Computed values

## AlCuPdSr(0001) surface [R3m], Cu termination above Al and, on the other side, Sr termination above Pd
r2SCAN results
mean surface excess energy per unit area: 0.85 J m-2
mean direction-averaged surface stress (tensile positive): 0.4 N/m

## ekanite (ThCa2Si8O20), Th_Ca center
r2SCAN with HSE06 band edges results
remark: further charges may be stable
number of unpaired electrons in the +2 charge state: 0.00
number of unpaired electrons in the +1 charge state: 1

## Na8GeAs4 [Fd-3m], Va_Na center, site 16c at 0 0 0
r2SCAN with HSE06 band edges results
remark: further charges may be stable
number of unpaired electrons in the +3 charge state: 0.00
number of unpaired electrons in the 0 charge state: 1
number of unpaired electrons in the -1 charge state: 0.00

## marcasite iron disulfide [Pnnm], Se_S center, in the growth that favours it most
r2SCAN with HSE06 band edges results
defect formation energy at mid-gap: 0.25 eV

## La2OSeF2 [R-3m], F_Se center, in the growth that favours it most
r2SCAN with HSE06 band edges results
remark: further charges may be stable
E_form at the VBM (q = +1): -1.53 eV

## IrYSr2O6(010) surface [P21/c], O termination above O and Sr
r2SCAN results
mean tensile surface stress (τ11 + τ22)/2: -0.3 N/m

## PrCo4B [P6/mmm], Co migration by the vacancy mechanism, path: the easiest
r2SCAN on a learned potential's paths results
E_mig: 1.35 eV

## silver telluride (Ag2Te) [P-3m1]
HSE06 results
computed electronic band gap of a single layer: 1.16 eV